First-principles data

With LDA, we obtain for HfTiZr2S8 in #5 (remark: doubtful: it includes the strain energy of another functional's geometry) a mixing energy relative to HfZrS4 and TiZrS4 in the C2/c structure of 4.565 meV per atom.